Computed values

With r²SCAN+rVV10, we obtain for the reaction [C4H12NSi]* + Ru(cymene)(chd) → [C4H12NSi]Ru(cymene)* + chd (Ru(cymene)(chd) = (1,3-cyclohexadiene)(p-cymene)ruthenium) at a full inhibitor layer of bis(dimethylamino)dimethylsilane (bound by SiMe2(NMe2)2 + H* → SiC4H12N* + C2H7N; 2.1 per nm²), less one molecule per cell, on amorphous SiO2 with 4.1 OH per nm² (1.45 nm² cell) (remark: not checked against measurements; one patch of a glass that a learned potential made; other bonds change too; the reference layer relaxed to a lower form; the separated products may be too high; the slab has a lower form) an overall reaction energy, separated reactants to separated products of 1.44 eV.

With hybrid DFT (HSE06), we obtain for a Mn_Al center in α-alumina (most favourable atomic arrangement for each defect charge) (remark: not checked against measurements) an E(1+/0) - E_VBM of 2.70 eV, a dε(+1/0)/dP, referenced to the VBM of 17 meV/GPa and a pressure coefficient of E_C − ε(+1/0) of 34 meV/GPa.

With r²SCAN+rVV10//rev-vdW-DF2, we obtain for SiBrCl3 surface species on an WSi2(112) slab (tetragonal, Si-terminated) (remark: the same calculation in rev-vdW-DF2 missed its lab check) an adsorption energy (negative values indicate binding) of -0.46 eV and a formation energy with HCl(g), SiH4(g), HBr(g) and H2(g) as reference species of -3.73 eV.

With DFT (r2SCAN), we obtain for P replacing Ti at the (131) twin boundary in C54-phase TiSi2 (in place of one titanium atom 0.8 Å off the boundary plane, one impurity atom per 0.73 nm², indexed with a < b < c) (remark: not checked against measurements) a solute segregation energy, referenced to a substitutional site in bulk TiSi2 (negative values favour segregation) of -1.15 eV.

With DFT (r2SCAN), we obtain for a W atom (bonded to 2 O at 2.08 to 2.22 Å and 8 W at 2.67 to 3.26 Å; in the electrode's outer plane) in a stack of monoclinic HfO2(010) between W(110) electrodes (remark: one small model of the interface) a ground-state Bader charge of W of 0.45 e.

With DFT (r2SCAN), we obtain for an O atom (bonded to 1 In and 3 Ga; to 1 In and 2 Ga without the defect; 2.88 Å from the defect) at interstitial H (charge -1; as a hydroxyl; nearest metals In at 2.3 Å, Ga at 2.5 Å, In at 2.5 Å, Ga at 2.8 Å and Zn at 3.0 Å) in a-InGaZnO4 model prepared by cooling at 3 K/ps (remark: not checked against measurements; a learned potential made the glass; metals trap two of the electrons, and in HSE06 such forms are almost never as stable as charge +1; without the cell's charged background, about 0.2 eV higher per unit of positive charge; with the core hole its sign may differ) an O 1s binding energy shift in the initial-state approximation, relative to the O mean in the pristine film of 0.26 eV and an initial-state contribution to the O 1s binding energy shift, referenced to the same atom with no defect present of 0.00 eV.

Calculations on BHCl* → BH* + Cl* on Ru(0001) with harmonic transition-state theory on RPBE//rev-vdW-DF2 yield a log10 k_fwd (s⁻¹) at 200 °C of 8.0, a log10 k_fwd (s⁻¹) at 300 °C of 8.8, a log10 k_fwd (s⁻¹) at 400 °C of 9.4 and a log10 of the backward rate constant in site⁻¹ s⁻¹ at 300 °C and unit coverages of 5.1.

Calculations on Ga_i in amorphous Si3N4 (charge q = +2, E_F − E_VBM = E_g/2, mean of the per-cell minimum-energy sites) with DFT (r2SCAN) (remark: not checked against measurements; a learned potential made the glass; the guest binds to a flaw of the glass in some cells; the glass settled further in some cells; charge or spin leaves the guest in some cells) yield a solution energy referenced to bulk Ga of 2.21 eV and a solution energy relative to a free Ga atom of -0.63 eV.

With DD-PBE0, we obtain for interstitial H in a non-crystalline In-Ga-Zn mixed oxide (In:Ga:Zn = 1:1:4 by moles of metal) (156-atom cell, configuration 4, Fermi energy at the conduction band edge, ½H2 reference) (remark: a learned potential made the glass; not checked against measurements; includes a lasting rearrangement of the glass) an E_form at the most stable site (OH beside 2 trapped e⁻, q = -1) of -1.28 eV.

With ωB97M-V//r²SCAN+rVV10, we obtain for the reaction Zr(Me2amd)* + 3 F* → Zr vacancy + ZrF3(Me2amd)(g) (Me2amd = N,N'-dimethylacetamidinate) at a top Zr atom (originally bonded to 6 F) on ZrF4(100) in the β phase (1.54 nm^2 surface supercell) (remark: not checked against measurements) an energy to desorb the etch product of 4.15 eV.

With DFT-LDA, we obtain for (Sc, W) co-doped rutile TiO2 with 2 Sc and 1 W on Ti sites in 8 formula units (lowest-energy configuration found, zero stress, space group Imm2, ideal rutile axes a ≤ b) (remark: not checked against measurements; undoped rutile TiO2 comes out much too soft; includes local shifts around the defects) a mean polar displacement Δ_Ti along a of 0.014 Å, an average b-axis polar displacement of titanium atoms of 0.014 Å and a site-averaged Ti polar displacement δ_c of 0.000 Å.

Calculations on a (001)-oriented freestanding β-Ga2O3 (C2/m) film 6 cation layers thick (2×1 slab with H2O adsorbed on both sides, 5 per 37 Å² on each, indexed to a 12.2 × 3.0 × 5.8 Å cell) with one-shot HSE06 on r²SCAN+rVV10 orbitals and geometries (remark: not checked against measurements; some molecules are loosely bound and turn easily; sensitive to the arrangement of H; the k-mesh can miss a band edge) yield an electron affinity measured from the bulk E_C to the mean of the two surface vacuum levels of 4.96 eV.